Computed values

With r2SCAN+rVV10, we obtain for rhombohedral MgIn2 (R32) (remark: doubtful: it includes the strain energy of another functional's geometry) a formation energy from the elements of -0.05 eV atom⁻¹. Calculations on tetragonal IrPtSn4 (P4/mmm) ((001)-plane biaxial strain: +1.6%) with PET-OMat-S (machine-learned potential) yield a volume per atom of 23.1 Å3/atom. With r2SCAN+D3(BJ), we obtain for monoclinic Sb2As2TeSe5 (Cm) a formation energy from the elements of -0.14 eV atom⁻¹. With r2SCAN meta-GGA, we obtain for Cs2AgAuTiS4 (C222) an electron effective mass of 0.69 m_e. Calculations on rhombohedral Rb2InBiI6 (R3) (under 1 GPa) with r2SCAN meta-GGA yield a volume per atom of 45.1 Å3/atom. With HSE12s, we obtain for monoclinic SrTiNb2O8 (C2/m) (remark: doubtful) a directional harmonic mean hole mass ⟨1/mh*⟩⁻¹ of 1.703 m_e. With r2SCAN meta-GGA, we obtain for tetragonal SrBa3S4 (P4/mmm) (remark: without LO-TO splitting) a highest-frequency Γ mode without LO–TO splitting of 249 cm⁻¹. Calculations on monoclinic Cs2SrMg2S4 (C2/m) (+1.6% biaxial strain in (001), no Poisson relaxation) with DD-PBE0 yield a theoretical electronic band gap of 4.50 eV. Calculations on rhombohedral KNa4I5 (R-3m) with PET-MAD-S 1.6 (machine-learned potential) yield a lowest optical-branch frequency at the BZ center (negative for an imaginary mode) of 30.37 cm⁻¹. With DFT (PBEsol), we obtain for tetragonal HfZrIn (P4/nmm) a formation energy from the elements of -0.15 eV atom⁻¹. With r2SCAN meta-GGA, we obtain for tetragonal RbK2H2F (I4/mmm) (+1.5% biaxial strain in (001), no Poisson relaxation) a strain energy Es of 1.512 meV/atom and an average in-plane stress (σxx + σyy)/2 (tensile > 0) of 0.691 GPa. With MACE-MPA-0 (machine-learned potential), we obtain for orthorhombic In4AuSb2As3 (Imm2) a volume per atom of 31.0 Å3/atom. With DFT (PBEsol), we obtain for monoclinic Li3TaSe3S (Cm) a polycrystalline shear wave velocity of 1.448 km s⁻¹ and a ΘD (elastic) of 168.9 K. With DFT (PBEsol), we obtain for orthorhombic Hf2ZrNb6Mo3 (Cmmm) (remark: doubtful: the k-mesh, or the interpolation on it, may be too coarse) a cell parameter a of 4.552 Å and a length of lattice vector b of 13.69 Å. Calculations on rhombohedral Mg2Zn3STe4 (R3m) with MACE-MPA-0+D3(BJ) (machine-learned potential) yield a lowest optical-branch frequency at the BZ center (negative for an imaginary mode) of 27.00 cm⁻¹. Calculations on tetragonal W5TaAl2 (P-4m2) with PET-OMAD-S (machine-learned potential) yield a formation energy from the elements of -0.06 eV atom⁻¹. With r2SCAN meta-GGA, we obtain for monoclinic Li2CdSnTe3Se (Cm) a formation energy from the elements of -0.73 eV atom⁻¹. Calculations on tetragonal Ti2Ta5Nb (I4/mmm) with r2SCAN meta-GGA yield a volume per atom of 17.8 Å3/atom. With DFT (PBEsol), we obtain for CdZn3SeTe3 (Amm2) a bulk modulus B0 of 49 GPa. With r2SCAN meta-GGA, we obtain for tetragonal Co2Ni3Ag (P4/mmm) ((001)-plane biaxial strain: +0.75%) a volume per atom of 11.8 Å3/atom. With PET-OMAD-S+D3(BJ) (machine-learned potential), we obtain for trigonal Bi4Sb2S3 (P-3m1) a formation energy from the elements of -0.21 eV atom⁻¹. Calculations on hexagonal LaCuAs (P63/mmc) (cell parameters taken from LaAgAs) with r2SCAN meta-GGA yield a mean NN distance of 2.815 Å and an avg. NN distance at the Cu site (3 neighbors) of 2.566 Å. Calculations on Pb4SnTe5 (R-3m) (-3% biaxial strain in the (0001) plane) with HSE06 hybrid DFT yield a theoretical minimum direct band gap of 0.770 eV. Experiment gives Pb0.8Sn0.2Te (alloy, Fm-3m) a band gap of 0.21 eV (300 K, p-type, near-surface region, from extrapolation of capacitance curve, electrolyte capacitance-voltage). With BEEF-vdW, we obtain for orthorhombic Ca2MnO3 (Immm) a DOS within ~0.2 eV of EF of 0.171 states/eV per atom, a spin polarization near EF of -20.00 % and a largest local magnetic moment (spin contribution) of 3.249 μB. With DFT (PBEsol), we obtain for Heusler MnPd2In a volume per atom of 15.7 Å3/atom. With r2SCANh, we obtain for tetragonal AcSBr (P4/nmm) (-1.2% uniaxial strain parallel to [001]) a volume per atom of 31.8 Å3/atom. Calculations on monoclinic GaAlSSe2 (Cc) ((001)-plane biaxial strain: -1.5%) with PBE0-1/3 yield a theoretical electronic band gap of 4.62 eV. Calculations on rhombohedral BaCaBiSbO6 (R3) with DFT (PBEsol) yield a formation energy from the elements of -2.09 eV atom⁻¹. Calculations on monoclinic InGaAl2N4 (C2/m) with revTPSS yield a theoretical electronic band gap of 2.25 eV. Calculations on rhombohedral Nb6CN5 (R32) with DFT (PBEsol) yield a lowest optical-branch frequency at the BZ center (negative for an imaginary mode) of 205.1 cm⁻¹, a phonon-limited basal-plane resistivity at 300 K of 17.59 μΩ cm, a c-axis resistivity due to electron-phonon scattering at 300 K of 26.27 μΩ cm, an e-ph coupling constant of 0.185 and a mean free path of electrons at 300 K of 9.688 nm. Calculations on TlCdBiCl6 (P312) with HSE06 hybrid DFT (remark: without LO-TO splitting) yield a highest-frequency Γ mode without LO–TO splitting of 248 cm⁻¹. Calculations on tetragonal NbAgGa2 (P4/mmm) with r2SCAN meta-GGA yield a volume per atom of 16.2 Å3/atom.